r²SCAN run on amorphous In-Ga mixed oxide with a molar In-to-Ga ratio of 1:5, Ga atom (bonded to 4 O; 3.52 Å from the defect) at an O vacancy holding one H (charge -1; as H on metal; the missing O was bonded to 1 In and 2 Ga; nearest metals In at 1.9 Å, Ga at 2.0 Å, Ga at 2.8 Å, Ga at 3.5 Å and Ga at 3.6 Å) (remark: not checked against measurements; a learned potential made the glass; it may ionize in a larger cell; metals trap two of the electrons, and in HSE06 such forms are almost never as stable as charge +1; without the cell's charged background, about 0.2 eV higher per unit of positive charge; with the core hole its sign may differ) finished: Ga 1s binding energy shift in the initial-state approximation, relative to the Ga mean in the pristine film = -0.23 eV, Ga 1s binding energy shift in the initial-state approximation, relative to the same atom without the defect = -0.05 eV